bare W(110) slab, inhibitor layer of C6H6 (bound by C6H6 → C6H5* + ½ H2), 1.48 nm² periodic slab, molecular surface concentration 0.7 nm⁻² / r2SCAN+rVV10 / mean length of the C-W bonds to the surface: 2.36 Å / mean Bader charge of a molecule's largest adsorbed fragment: -1.25 e / change in the cell's dipole moment from the uninhibited surface (positive if its positive end points outward): 0.42 e Å